1. α-cristobalite SiO2(101) with 4.9 single silanols per nm², reaction O-H* + Ge(OMe)4 → O-Ge(OMe)3* + MeOH (first ligand exchange), 1.63 nm² cell: HSE06-D3(BJ)//r2SCAN+rVV10 theoretical electronic gap of the thin slab model with its surface states prior to the reaction step 7.75 eV, highest occupied orbital energy E_HOMO of the unreacted slab (vacuum level at zero) -9.20 eV, E_LUMO of the slab vs. vacuum (before the step) -1.45 eV, theoretical electronic gap of the thin slab model with its surface states in the TS structure 6.67 eV, theoretical thin-slab band gap including surface states after the reaction and removal of any gaseous product 7.24 eV, highest occupied orbital energy E_HOMO of the reacted slab (vacuum level at zero, any gaseous product desorbed) -8.18 eV